{"compound": "O vacancy in a-InGaZnO₄ (quench rate 3 K/ps)", "system": "168-atom sample no. 6", "method": "r2SCAN + transition-state theory", "remark": "a learned potential made the glass; not checked against measurements", "log10 of the defect's diffusivity in cm²/s (at 100 °C, Fermi level at the conduction band minimum, with trapping at charge 0)": -19.4, "log10 of the defect's diffusivity in cm²/s (at 200 °C, Fermi level at the conduction band minimum, with trapping at charge 0)": -15.6, "log10 of the defect's diffusivity in cm²/s (at 300 °C, Fermi level at the conduction band minimum, with trapping at charge 0)": -13.1, "log10 of the defect's diffusivity in cm²/s (at 400 °C, Fermi level at the conduction band minimum, with trapping at charge 0)": -11.4}